At the RPBE level, a (010)-oriented Zr₆Zn₇Al₁₃ surface (#65) shows a RPBE-calculated chlorine adsorption energy ΔE_Cl* of -1.43 eV, a ΔE_OH* (RPBE) of -1.13 eV and a Cl adsorption energy minus OH adsorption energy (RPBE) of -0.30 eV.

At the RPBE level, a (0001)-oriented Mg₆CdBi surface (#187) shows a RPBE-calculated chlorine adsorption energy ΔE_Cl* of -0.74 eV, a ΔE_OH* (RPBE) of -1.10 eV and a Cl adsorption energy minus OH adsorption energy (RPBE) of 0.37 eV.